[PBE] tetragonal LaIr2Ga2 (space group P4/nmm, tetragonal): ΔH_f = -0.7 eV/atom
[r²SCAN+rVV10] tetragonal LiIrBi (space group P4/nmm, tetragonal): ΔH_f = -0.2 eV/atom
[r²SCAN+D4] monoclinic BOCl (space group P21/c, monoclinic): ΔH_f = -1.9 eV/atom
[r2SCAN] BaErCu3Zn (space group P3m1): ΔH_f = -0.2 eV/atom
[r2SCAN] SrBeS2 (space group I-42d): ΔH_f = -1.7 eV/atom
[r2SCAN] PdO2 (space group Pnnm): ΔH_f = -0.4 eV/atom
[r²SCAN+rVV10] rhombohedral NaBaI3 (space group R-3, rhombohedral): ΔH_f = -1.8 eV/atom
[r²SCAN+rVV10] trigonal cadmium metal (space group P-3m1, trigonal): ΔH_f = 0.0 eV/atom; vs lab value: Cd (α): formation enthalpy = -0.14 kcal/mol